Simulation summary

- InP(110) surface carrying 4.1 adsorbed nitrogen atoms per nm², with no adsorbates beforehand, removal of one surface atom as In(g), lateral cell area of 1.47 nm²: rev-vdW-DF2//r2SCAN+rVV10 (remark: not checked against measurements; a rebuilt layer, which a real surface needn't reach; an upper bound) energy cost of removal at the easiest site found, with any ligands abstracted from the surface 3.57 eV